We ran r²SCAN on PBEsol geometries on N_i at the pure screw dislocation, b = (1/2)⟨111⟩, in tantalum (Ta) [Im-3m] (b = 1/2⟨111⟩, ξ ∥ ⟨111⟩, defect repeated periodically every 8.5 Å along the line) (remark: this method missed its lab check) and found that its E_b to the dislocation, positive if attractive is 0.32 eV.